{"formula": "BiTi3(101) slab", "sg": "I4/mcm", "case": "11.8 Å thick film", "xc": "DFT (PBEsol)", "surface energy [J/m2]": 1.5}
{"formula": "Br2Cl4Cs2Sn(100) slab", "sg": "I4/mmm", "case": "7.5 Å thick film", "xc": "DFT (r2SCAN)", "surface energy [J/m2]": 0.1}
{"formula": "Ti2Mo", "sg": "I4/mmm", "case": "(001) surface, 4.7 Å film", "xc": "DFT (r2SCAN)", "surface energy [J/m2]": 1.5}
{"formula": "AlSb (aluminium antimonide)", "sg": "P4_2/mnm", "case": "(101) surface, 11.3 Å thick film", "xc": "r2SCAN+D3(BJ)", "surface energy [J/m2]": 0.7}
{"formula": "PdZn5(110) slab", "sg": "Amm2", "case": "3.5 Å thick film", "xc": "hybrid DFT (HSE06)", "remark": "doubtful: it includes the strain energy of another functional's geometry", "surface energy [J/m2]": 0.9}
{"formula": "NbRh(101) slab", "sg": "P4/mmm", "case": "4.6 Å thick film", "xc": "DFT (r2SCAN)", "remark": "doubtful: the cells may differ in a second way, such as a distortion that only some of them made, so their differences needn't come from the stated change", "surface energy [J/m2]": 2.2}
{"formula": "Ra2Sn(111) slab", "sg": "Fm-3m", "case": "4.9 Å thick film", "xc": "DFT (PBEsol)", "surface energy [J/m2]": 0.3}
{"formula": "HfTi4N4", "sg": "I4/m", "case": "(001) surface, 4.2 Å film", "xc": "DFT (PBEsol)", "surface energy [J/m2]": 1.7}
{"formula": "Tl2Pb2Se3", "sg": "C2/m", "case": "(110) surface, 8.2 Å film", "xc": "PET-MAD-S 1.6 (machine-learned potential)", "surface energy [J/m2]": 0.3}
{"formula": "HfO2", "sg": "Pca21", "case": "(110) surface, 3.6 Å film", "xc": "hybrid DFT (HSE06)", "surface energy [J/m2]": 1.2}
{"formula": "Cl6CrNaTl2(11-20) slab", "sg": "P-3m1", "case": "6.9 Å thick film", "xc": "r2SCAN+rVV10", "remark": "doubtful: it includes the strain energy of another functional's geometry", "surface energy [J/m2]": 0.2}
{"formula": "Rh5NiIn6", "sg": "P2/m", "case": "(001) surface, 6.8 Å film", "xc": "DFT (r2SCAN)", "surface energy [J/m2]": 1.2}
{"formula": "CdCu2GeS3Se(010) slab", "sg": "Cm", "case": "3.9 Å thick film", "xc": "hybrid DFT (HSE06)", "surface energy [J/m2]": 0.4}
{"formula": "BeS2Zn(11-20) slab", "sg": "Cm", "case": "7.2 Å thick film", "xc": "DFT (r2SCAN)", "surface energy [J/m2]": 0.5}
{"formula": "AsAuO4(100) slab", "sg": "I-4", "case": "9.0 Å thick film", "xc": "DFT-LDA", "remark": "doubtful: it includes the strain energy of another functional's geometry", "surface energy [J/m2]": 0.4}
{"formula": "Au3Pd4(010) slab", "sg": "Immm", "case": "5.9 Å thick film", "xc": "MACE-MPA-0 (machine-learned potential)", "surface energy [J/m2]": 1.4}